Simulation summary

| crystal | symmetry | method | result |
|---|---|---|---|
| LiSc3Pa3S8 | R-3m, rhombohedral | r2SCAN | local magnetic moment on Sc -0.08 μB; local magnetic moment on Pa 0.94 μB |
| Rb2Pa(PO4)2 | P-3, trigonal | r2SCAN | local magnetic moment on Pa 0.81 μB |
| Y4Sc | I4/mmm, tetragonal | r2SCAN | local magnetic moment on Sc 0.72 μB |
| Ti3Fe4Ge2Si2 | Immm, orthorhombic | r2SCAN | local magnetic moment on Fe 2.15 μB; local magnetic moment on Si -0.06 μB |